Relaxed structures from a DFT study of S on C's site at the C core of the 90° Shockley partial in SiC (F-43m)

They can include metastable forms and reference structures, such as a clean host or a free molecule. Learned potentials proposed many of the starting structures, and made any amorphous part.

The defect in the dipole's cell (C287SSi288, charge +1, net moment 1 μB), relaxed in r2SCAN:
576
Lattice="15.0888 -15.1411 0.0158 16.9147 15.1411 -0.0209 0 0 12.3218" pbc="T T T"
Si 17.464 -12.284 0.011
Si 13.85 -9.771 0.009
C 8.442 -7.881 0.014
Si 15.613 -7.251 0.006
C 15.646 -5.364 0.006
C 20.926 -5.384 0.007
Si 22.696 -4.801 0.025
Si 6.601 -4.691 0.01
Si 17.432 -4.734 0.004
C 22.75 -2.908 0.028
C 27.859 -2.934 0.014
C 6.526 -2.802 0.004
C 12.196 -2.825 0
C 17.538 -2.845 0.002
Si 2.877 -2.194 0.01
Si 14.034 -2.199 0.003
C 2.617 -0.307 0.031
C 14.294 -0.316 0.004
Si 0.817 0.321 0.004
Si 6.052 0.361 0.016
C 16.273 2.21 0
C 21.637 2.168 -0.006
C 27.297 2.151 0.014
Si 18.064 2.846 -0.004
Si 29.088 2.837 0.004
Si 12.822 2.894 0.001
C 18.148 4.736 0.002
C 23.531 4.714 0.038
C 12.866 4.76 0.007
Si 25.354 5.346 0.012
Si 14.627 5.373 0.004
Si 19.934 5.367 0.009
C 9.34 7.237 -0.001
C 14.637 7.251 0.007
C 19.963 7.26 0.002
Si 11.106 7.84 0.022
Si 16.399 7.886 0.001
Si 21.748 7.901 0.005
C 16.364 9.774 -0.004
C 21.73 9.796 -0.005
Si 12.835 10.335 0.01
Si 18.128 10.411 -0.008
C 18.032 12.3 -0.015
Si 14.484 12.897 -0.015
Si 10.914 0.497 0.139
C 11.085 9.706 0.051
Si 24.518 -2.387 0.192
Si 23.357 2.865 0.297
C 25.079 -0.528 0.652
Si 8.815 0.503 1.166
C 26.606 -0.51 1.323
C 9.411 -2.733 1.448
C 14.742 -10.406 1.548
C 20.032 -10.368 1.53
Si 16.512 -9.769 1.547
C 11.131 -7.886 1.545
C 16.492 -7.885 1.545
C 21.776 -7.884 1.539
Si 12.933 -7.251 1.547
Si 18.263 -7.251 1.544
C 12.967 -5.353 1.547
C 18.292 -5.37 1.544
C 7.55 -5.295 1.545
Si 20.065 -4.756 1.548
Si 9.369 -4.658 1.508
Si 14.773 -4.729 1.546
C 20.148 -2.87 1.542
C 14.879 -2.838 1.549
Si 11.339 -2.152 1.527
Si 16.694 -2.205 1.541
C 22.168 -0.382 1.491
C 16.934 -0.319 1.528
Si 18.749 0.309 1.504
Si 30.188 0.308 1.517
C 3.262 2.229 1.533
C 13.645 2.217 1.542
C 18.939 2.201 1.536
C 8.448 2.316 1.466
Si 15.419 2.847 1.543
Si 4.985 2.903 1.516
Si 10.2 2.943 1.525
C 15.493 4.735 1.544
C 20.833 4.722 1.548
C 26.242 4.669 1.537
C 10.219 4.792 1.539
Si 6.698 5.399 1.508
Si 11.989 5.374 1.546
Si 17.269 5.371 1.542
C 17.289 7.261 1.541
Si 13.75 7.864 1.55
Si 19.066 7.896 1.541
C 19.04 9.791 1.535
Si 15.466 10.39 1.538
Si 20.82 10.437 1.534
C 15.376 12.278 1.527
Si 17.115 12.929 1.524
C 16.893 14.821 1.519
C 13.064 -12.938 1.553
Si 14.828 -12.293 1.552
Si 11.139 -9.796 1.552
Si 23.546 -7.301 1.552
Si 7.545 -7.22 1.56
C 23.544 -5.45 1.562
Si 25.297 -4.86 1.633
C 3.825 -2.809 1.554
Si 26.98 -2.351 1.562
Si 21.917 -2.279 1.56
Si 5.612 -2.143 1.567
C 5.337 -0.257 1.613
C 11.757 -0.301 1.59
Si 3.484 0.344 1.563
Si 13.501 0.326 1.56
Si 26.272 2.743 1.558
Si 20.745 2.821 1.561
Si 22.628 5.364 1.591
C 11.99 7.238 1.559
C 22.661 7.27 1.552
C 13.718 9.742 1.553
C 25.276 -3.013 1.729
C 24.369 2.107 1.675
Si 23.904 0.219 1.882
C 9.093 -0.278 2.893
Si 8.603 -2.104 3.021
C 29.281 -0.338 3.011
Si 21.328 0.267 3.026
Si 27.412 0.259 2.972
Si 7.58 2.945 3.015
C 7.58 4.8 3.043
C 15.719 -12.926 3.09
Si 17.47 -12.285 3.092
C 12.051 -10.423 3.087
C 17.397 -10.402 3.086
Si 13.839 -9.779 3.086
Si 19.152 -9.761 3.081
C 8.441 -7.882 3.094
C 13.824 -7.888 3.085
C 19.132 -7.889 3.083
Si 15.61 -7.255 3.085
Si 20.896 -7.276 3.081
Si 10.238 -7.226 3.082
C 15.646 -5.367 3.084
C 20.904 -5.417 3.086
C 10.257 -5.303 3.07
Si 22.668 -4.851 3.095
Si 12.082 -4.703 3.087
Si 17.431 -4.736 3.084
Si 6.652 -4.631 3.092
C 22.678 -3.022 3.092
C 27.855 -2.911 3.108
C 12.165 -2.807 3.096
C 17.534 -2.849 3.082
C 6.647 -2.668 3.09
Si 2.869 -2.195 3.088
Si 14.024 -2.193 3.091
Si 19.32 -2.225 3.079
C 2.626 -0.305 3.087
C 14.296 -0.311 3.113
C 19.544 -0.335 3.058
Si 0.829 0.323 3.071
Si 10.865 0.344 3.092
Si 16.1 0.321 3.088
C 11.014 2.235 3.06
C 16.276 2.21 3.081
C 21.645 2.16 3.099
C 27.24 2.16 3.06
C 5.823 2.351 3.068
Si 18.067 2.844 3.081
Si 29.037 2.822 3.061
Si 12.787 2.85 3.077
C 12.845 4.731 3.085
C 18.151 4.737 3.08
C 23.54 4.688 3.129
Si 25.347 5.338 3.091
Si 9.343 5.394 3.075
Si 14.615 5.358 3.084
Si 19.94 5.371 3.086
C 9.339 7.249 3.084
C 14.629 7.241 3.087
C 19.972 7.273 3.08
Si 11.109 7.836 3.106
Si 16.394 7.882 3.081
Si 21.762 7.921 3.088
C 11.095 9.691 3.136
C 16.361 9.77 3.078
C 21.76 9.838 3.075
Si 12.832 10.347 3.099
Si 18.124 10.409 3.074
C 18.027 12.298 3.064
Si 14.472 12.911 3.059
Si 6.016 0.501 3.215
Si 23.514 2.766 3.209
Si 24.358 -2.359 3.276
C 23.847 -0.516 3.732
Si 8.108 0.509 4.251
C 22.307 -0.502 4.405
C 8.438 2.319 4.55
C 13.038 -12.94 4.62
Si 14.813 -12.299 4.626
C 14.735 -10.41 4.627
C 20.031 -10.364 4.63
Si 11.151 -9.777 4.627
Si 16.507 -9.773 4.626
C 11.139 -7.873 4.621
C 16.489 -7.888 4.626
C 21.779 -7.881 4.622
Si 18.26 -7.255 4.623
Si 23.547 -7.288 4.639
Si 7.541 -7.225 4.635
Si 12.937 -7.246 4.623
C 12.972 -5.353 4.621
C 18.287 -5.376 4.625
C 23.546 -5.43 4.647
C 7.549 -5.299 4.631
Si 20.059 -4.769 4.624
Si 9.366 -4.66 4.621
Si 14.776 -4.73 4.624
C 20.135 -2.892 4.623
C 3.807 -2.827 4.622
C 14.886 -2.843 4.625
C 9.403 -2.735 4.619
Si 21.903 -2.331 4.614
Si 26.964 -2.28 4.635
Si 16.696 -2.206 4.622
Si 5.577 -2.143 4.627
C 26.735 -0.383 4.552
C 16.939 -0.32 4.623
Si 3.423 0.336 4.646
Si 13.435 0.336 4.649
Si 18.736 0.315 4.605
Si 30.159 0.308 4.571
C 3.257 2.229 4.621
C 13.632 2.218 4.622
C 18.938 2.207 4.618
Si 15.414 2.845 4.618
Si 20.753 2.825 4.62
Si 26.338 2.812 4.634
Si 4.982 2.909 4.62
Si 10.194 2.897 4.599
C 15.488 4.733 4.623
C 20.831 4.727 4.625
C 26.278 4.712 4.619
C 10.216 4.764 4.61
Si 6.7 5.398 4.594
Si 11.984 5.363 4.628
Si 17.265 5.366 4.62
Si 22.636 5.358 4.644
C 11.989 7.23 4.641
C 17.287 7.257 4.62
C 22.66 7.269 4.627
Si 13.749 7.86 4.629
Si 19.064 7.895 4.619
C 13.72 9.736 4.63
C 19.035 9.786 4.613
Si 15.465 10.393 4.617
Si 20.813 10.429 4.612
C 15.372 12.285 4.603
Si 17.114 12.931 4.602
C 16.89 14.825 4.583
Si 25.302 -4.835 4.688
C 25.281 -2.978 4.745
Si 11.297 -2.155 4.651
C 5.165 -0.282 4.681
C 11.575 -0.271 4.695
C 24.554 2.142 4.738
Si 24.991 0.256 4.955
C 7.826 -0.284 5.961
Si 21.505 0.26 6.046
C 10.272 -5.328 6.149
Si 8.322 -2.136 6.092
C 19.635 -0.338 6.105
C 29.363 -0.341 6.126
Si 27.573 0.26 6.082
C 21.676 2.162 6.132
C 5.875 2.256 6.144
Si 18.06 2.846 6.149
Si 29.049 2.833 6.149
Si 7.589 2.932 6.102
C 7.579 4.788 6.128
Si 9.345 5.382 6.149
C 18.032 12.3 6.145
Si 14.476 12.903 6.143
C 15.713 -12.927 6.166
Si 17.464 -12.284 6.17
C 12.055 -10.415 6.168
C 17.397 -10.398 6.167
Si 13.841 -9.775 6.168
Si 19.151 -9.743 6.162
C 8.442 -7.878 6.175
C 13.824 -7.883 6.166
C 19.138 -7.87 6.164
Si 15.61 -7.253 6.166
Si 20.907 -7.257 6.162
Si 10.242 -7.235 6.162
C 15.645 -5.364 6.166
C 20.928 -5.381 6.168
Si 22.699 -4.791 6.185
Si 6.6 -4.689 6.17
Si 12.092 -4.714 6.161
Si 17.431 -4.735 6.164
C 22.754 -2.9 6.187
C 27.849 -2.921 6.169
C 6.526 -2.801 6.165
C 12.196 -2.825 6.161
C 17.538 -2.846 6.163
Si 2.877 -2.193 6.171
Si 14.033 -2.199 6.164
Si 19.333 -2.222 6.155
C 2.617 -0.307 6.192
C 14.293 -0.316 6.165
Si 0.816 0.322 6.163
Si 16.089 0.321 6.154
Si 6.053 0.362 6.177
C 16.269 2.21 6.159
C 27.264 2.157 6.165
C 11.07 2.343 6.154
Si 23.522 2.768 6.192
Si 12.821 2.894 6.162
C 18.146 4.736 6.16
C 23.542 4.693 6.181
C 12.866 4.76 6.168
Si 25.347 5.343 6.155
Si 14.627 5.373 6.165
Si 19.933 5.368 6.159
C 9.341 7.239 6.159
C 14.637 7.251 6.168
C 19.962 7.263 6.159
Si 11.106 7.843 6.182
Si 16.399 7.887 6.161
Si 21.747 7.905 6.159
C 11.085 9.708 6.21
C 16.365 9.774 6.157
C 21.729 9.799 6.154
Si 12.831 10.346 6.167
Si 18.128 10.412 6.153
Si 24.523 -2.331 6.333
Si 10.914 0.497 6.3
C 25.064 -0.5 6.773
Si 8.815 0.503 7.327
C 26.597 -0.499 7.481
C 9.411 -2.732 7.609
C 8.448 2.316 7.627
C 13.065 -12.937 7.697
Si 14.829 -12.293 7.705
C 14.742 -10.406 7.706
C 20.032 -10.368 7.691
Si 11.139 -9.794 7.706
Si 16.512 -9.769 7.706
C 11.131 -7.885 7.706
C 16.493 -7.884 7.705
C 21.776 -7.884 7.699
Si 12.934 -7.25 7.707
Si 18.263 -7.251 7.704
Si 23.546 -7.3 7.712
Si 7.545 -7.219 7.714
C 12.967 -5.353 7.708
C 18.292 -5.369 7.705
C 23.543 -5.449 7.721
C 7.55 -5.294 7.707
Si 20.065 -4.756 7.707
Si 9.369 -4.658 7.667
Si 14.773 -4.729 7.707
C 20.149 -2.869 7.702
C 3.825 -2.809 7.715
C 14.88 -2.838 7.709
Si 21.919 -2.278 7.715
Si 26.972 -2.343 7.715
Si 11.34 -2.152 7.687
Si 16.695 -2.205 7.701
Si 5.612 -2.143 7.728
C 22.174 -0.378 7.655
C 16.935 -0.319 7.688
Si 3.485 0.344 7.723
Si 13.501 0.326 7.721
Si 18.751 0.309 7.658
Si 30.185 0.308 7.667
C 3.263 2.229 7.692
C 13.645 2.217 7.703
C 18.939 2.201 7.683
Si 26.272 2.745 7.698
Si 15.419 2.847 7.703
Si 20.745 2.823 7.662
Si 4.985 2.904 7.676
Si 10.2 2.943 7.686
C 15.493 4.735 7.704
C 20.832 4.723 7.695
C 26.242 4.671 7.695
C 10.219 4.792 7.7
Si 6.698 5.399 7.668
Si 11.989 5.374 7.707
Si 17.269 5.371 7.701
Si 22.626 5.37 7.695
C 11.99 7.238 7.719
C 17.289 7.261 7.702
C 22.661 7.273 7.702
Si 13.75 7.864 7.708
Si 19.066 7.896 7.699
C 13.718 9.742 7.708
C 19.04 9.791 7.696
Si 15.466 10.39 7.697
Si 20.82 10.437 7.694
C 15.375 12.278 7.683
Si 17.115 12.929 7.683
C 16.891 14.821 7.678
Si 25.294 -4.853 7.785
C 5.337 -0.256 7.773
C 11.758 -0.301 7.751
C 24.368 2.113 7.789
C 25.269 -3.005 7.873
Si 23.918 0.225 8.023
C 9.093 -0.278 9.054
Si 27.426 0.242 9.113
Si 23.335 2.888 9.085
C 15.72 -12.927 9.247
C 12.058 -10.419 9.245
C 17.397 -10.402 9.246
Si 13.848 -9.775 9.244
Si 19.152 -9.761 9.241
C 13.827 -7.885 9.246
C 19.132 -7.889 9.244
Si 15.612 -7.253 9.245
Si 20.895 -7.278 9.242
Si 10.24 -7.221 9.239
C 15.647 -5.366 9.245
C 20.901 -5.419 9.247
C 10.258 -5.301 9.23
Si 12.083 -4.702 9.247
Si 17.432 -4.735 9.245
C 17.535 -2.847 9.243
Si 2.87 -2.196 9.248
Si 19.321 -2.225 9.239
Si 8.603 -2.104 9.182
C 2.626 -0.306 9.247
C 19.545 -0.332 9.219
C 29.287 -0.34 9.17
Si 0.83 0.323 9.229
Si 16.101 0.322 9.248
Si 21.327 0.265 9.177
C 11.014 2.235 9.222
C 16.28 2.21 9.24
C 21.603 2.174 9.236
C 27.274 2.155 9.203
C 5.823 2.351 9.229
Si 18.071 2.844 9.235
Si 29.078 2.826 9.205
Si 7.579 2.945 9.175
Si 12.788 2.85 9.238
C 12.846 4.731 9.246
C 18.154 4.737 9.239
C 7.58 4.8 9.203
Si 25.356 5.344 9.233
Si 9.343 5.394 9.235
Si 14.616 5.358 9.244
Si 19.941 5.371 9.236
C 9.339 7.249 9.244
C 14.63 7.241 9.247
C 19.973 7.271 9.239
Si 16.395 7.881 9.242
Si 21.763 7.918 9.244
C 16.361 9.769 9.238
C 21.762 9.835 9.235
Si 18.125 10.408 9.234
C 18.027 12.297 9.224
Si 14.476 12.907 9.215
Si 17.471 -12.285 9.252
C 8.441 -7.882 9.255
Si 22.665 -4.858 9.254
Si 6.652 -4.632 9.252
C 22.671 -3.028 9.253
C 27.86 -2.92 9.258
C 12.166 -2.806 9.257
C 6.647 -2.668 9.251
Si 14.025 -2.192 9.252
C 14.297 -0.31 9.274
Si 10.866 0.345 9.253
C 23.524 4.726 9.27
Si 11.108 7.837 9.264
C 11.094 9.692 9.291
Si 12.834 10.34 9.253
Si 24.355 -2.389 9.415
Si 6.016 0.501 9.375
C 23.847 -0.542 9.889
Si 8.108 0.509 10.412
C 22.311 -0.496 10.566
C 26.79 -0.425 10.714
Si 30.168 0.304 10.73
C 8.438 2.319 10.711
C 16.894 14.823 10.744
C 13.05 -12.94 10.781
Si 14.825 -12.298 10.787
C 14.739 -10.409 10.788
C 20.03 -10.364 10.791
Si 11.18 -9.752 10.788
Si 16.511 -9.772 10.787
C 11.145 -7.862 10.782
C 16.49 -7.887 10.787
C 21.778 -7.883 10.783
Si 18.261 -7.255 10.784
Si 23.547 -7.292 10.8
Si 7.541 -7.227 10.796
Si 12.945 -7.239 10.784
C 18.287 -5.375 10.786
C 23.544 -5.434 10.808
C 7.549 -5.301 10.792
C 12.974 -5.35 10.782
Si 20.058 -4.769 10.785
Si 25.303 -4.847 10.847
Si 9.366 -4.66 10.782
Si 14.778 -4.728 10.785
C 20.135 -2.891 10.784
C 3.808 -2.829 10.783
C 14.887 -2.841 10.786
C 9.403 -2.735 10.78
Si 21.903 -2.333 10.775
Si 26.992 -2.326 10.794
Si 11.297 -2.155 10.812
Si 16.696 -2.205 10.783
Si 5.577 -2.143 10.788
C 5.164 -0.283 10.842
C 16.939 -0.319 10.784
Si 3.422 0.336 10.806
Si 13.435 0.337 10.809
Si 18.736 0.316 10.766
C 3.256 2.229 10.782
C 13.634 2.218 10.783
C 18.938 2.209 10.779
Si 15.418 2.845 10.779
Si 20.736 2.839 10.783
Si 4.981 2.909 10.78
Si 10.194 2.897 10.76
Si 26.601 2.889 10.779
C 15.491 4.733 10.784
C 20.828 4.731 10.787
C 26.295 4.727 10.778
C 10.215 4.764 10.771
Si 6.7 5.397 10.755
Si 11.984 5.363 10.788
Si 17.268 5.365 10.781
Si 22.621 5.367 10.808
C 11.988 7.23 10.801
C 17.288 7.256 10.781
C 22.659 7.268 10.79
Si 13.749 7.858 10.789
Si 19.066 7.892 10.78
C 13.72 9.734 10.789
C 19.036 9.784 10.774
Si 15.466 10.39 10.777
Si 20.814 10.426 10.774
C 15.374 12.283 10.763
Si 17.117 12.929 10.762
C 25.286 -2.984 10.903
C 11.576 -0.271 10.856
S 24.517 2.123 10.888
Si 25.062 -0.046 11.156
C 7.826 -0.285 12.122
Si 21.495 0.255 12.217
C 15.713 -12.927 12.331
C 12.062 -10.412 12.331
C 17.397 -10.398 12.329
Si 19.15 -9.744 12.324
C 13.826 -7.881 12.327
C 19.137 -7.87 12.325
Si 20.906 -7.259 12.323
Si 10.243 -7.233 12.327
C 10.272 -5.327 12.31
Si 12.093 -4.713 12.323
Si 19.331 -2.222 12.318
Si 8.321 -2.137 12.253
C 19.631 -0.336 12.266
C 29.377 -0.345 12.29
Si 27.6 0.245 12.257
Si 16.089 0.321 12.315
C 5.874 2.255 12.305
C 11.07 2.343 12.315
Si 7.589 2.931 12.263
C 7.579 4.788 12.289
Si 9.344 5.381 12.31
